PBEsol predicts that MoPd₅ in Cmmm (remark: without LO-TO splitting) has a top optical phonon of 225 cm⁻¹.
r²SCAN predicts that a neutral Ir monovacancy in SrIrGe₃ in I4mm (25-atom cell) has a density of states within about 0.4 eV of the Fermi level of 0.355 states/eV per atom.
MVS gives Ag₂NiAu in Cmmm a density of states within about 0.4 eV of the Fermi level of 0.871 states/eV per atom.
r²SCAN gives half-Heusler HoPtSb a density of states within about 0.4 eV of the Fermi level of 1.582 states/eV per atom, a spin polarisation near the Fermi level of -80.70 % and a largest spin moment on one atom of 3.644 μB.
WC predicts that a neutral Hf vacancy in BaHfAs2 in P63/mmc (32-atom cell, from the pure elements) (remark: doubtful: it includes the strain energy of another functional's geometry) has a defect formation energy of 5.39 eV.
PBEsol predicts that Pb on the In site (site 2 of 4) in In₇P₅As₂ in I4̄m2 (1 in 14) (remark: doubtful) has a substitution energy of 1.22 eV.
PET-OMAD-S (machine-learned potential) predicts that Ba₆Se₄S in C2/m has an energy of formation of -1.82 eV per atom.
N12 predicts that a neutral Cd monovacancy (site 3 of 3) in Cd₃ZnTe₄ in Pm (32-atom cell) (remark: doubtful: the moment doesn't fit the electron count, so bands are partly filled on this k-mesh) has a net spin moment of the cell of 0.750 μB and a largest spin moment on one atom of 0.079 μB.
PBEsol predicts that Bi on the Ta site in TaNb₃Mo in P1̄ (1 in 6) has a substitution energy of 0.78 eV.
mBEEF gives Ca substituting for Mg in NaMgSb in P4/nmm (1 in 16) (remark: doubtful: it includes the strain energy of another functional's geometry) a substitution energy of -0.26 eV.
r2SCAN+D3(BJ) predicts that P on the O site in Cs₃MoO₃F₃ in R3 (1 in 9) has a net spin moment of the cell of 1 μB and a largest spin moment on one atom of 0.501 μB.
r²SCAN gives a (112̄0)-oriented surface of TiAlN₂ in R3̄m (5.8 Å film) a mean distance to the nearest neighbour of 1.962 Å, a distance between the film's outermost nuclei of 4.345 Å and a shortest distance between two atoms of 1.919 Å.